First-principles data

* SiH (space group P-3m1): r²SCAN+rVV10 (remark: no self-trapped carrier was found) STH binding energy 0.00 eV
* MgLi2Br4 (space group Fmmm): r²SCAN+rVV10 STH binding energy 0.60 eV, self-trapped hole level depth 1.97 eV, hole hopping activation energy Ea 0.09 eV
* RbMgCl3 (space group Pm-3m): r²SCAN+rVV10 STH binding energy 0.74 eV, self-trapped hole level depth 2.55 eV
* Be8Zn2Se7S3 (space group P1): r²SCAN+rVV10 (remark: no self-trapped carrier was found) STH binding energy 0.00 eV
* Rb2TeBrClF4 (space group P-1): r2SCAN STH binding energy 0.97 eV, self-trapped hole level depth 2.44 eV
* AlK3O3 (space group C2/m): r2SCAN STH binding energy 0.84 eV, self-trapped hole level depth 1.99 eV
* GaAgOS (space group P2_1/c): r2SCAN (remark: no self-trapped carrier was found) STH binding energy 0.00 eV
* Sr2HfSiO6 (space group Fm-3m): r2SCAN STH binding energy 0.25 eV, self-trapped hole level depth 1.16 eV
* N3H12RbSn4Cl8F4 (space group P1): r2SCAN STH binding energy 0.87 eV, self-trapped hole level depth 2.19 eV
* Zn4K8Ge4O15 (space group P2_1): r2SCAN STH binding energy 0.96 eV, self-trapped hole level depth 2.14 eV
* CdMgRb2F6 (space group P4/mmm): r2SCAN STH binding energy 1.37 eV, self-trapped hole level depth 4.02 eV, hole hopping activation energy Ea 0.59 eV
* cubic barium fluoride (space group Fm-3m): r2SCAN STH binding energy 1.61 eV, self-trapped hole level depth 4.54 eV
* KTeOF5 (space group P4/nmm): r²SCAN+rVV10 STH binding energy 1.40 eV, self-trapped hole level depth 3.06 eV
* Dy4O5S (space group P-3m1): r2SCAN (remark: no self-trapped carrier was found) STH binding energy 0.00 eV
* SrTm2O4 (space group Cmcm): r2SCAN STH binding energy 0.64 eV, self-trapped hole level depth 1.78 eV
* Ba2Sr3O9 (space group P1): r2SCAN STH binding energy 1.19 eV, self-trapped hole level depth 2.53 eV
* RbTeOF5 (space group P1): r2SCAN STH binding energy 1.44 eV, self-trapped hole level depth 3.00 eV
* hafnium germanate (HfGeO4) (space group I4_1/amd): r2SCAN STH binding energy 0.54 eV, self-trapped hole level depth 1.68 eV
* Li18As6O25 (space group P1): r²SCAN+rVV10 STH binding energy 1.47 eV, self-trapped hole level depth 2.98 eV
* Li29Zn2O(CN2)15(NH2) (space group Cm): r2SCAN STH binding energy 1.07 eV, self-trapped hole level depth 2.49 eV
* TaScSi2O8 (space group I-4m2): r2SCAN STH binding energy 0.37 eV, self-trapped hole level depth 1.30 eV
* Sn3SrF12 (space group P2_1): r2SCAN STH binding energy 1.46 eV, self-trapped hole level depth 3.02 eV
* LiN3 (space group C2/m): r2SCAN STH binding energy 0.58 eV, self-trapped hole level depth 1.89 eV
* Zn7SnS8H8Cl8 (space group P1): r2SCAN STH binding energy 0.96 eV, self-trapped hole level depth 2.22 eV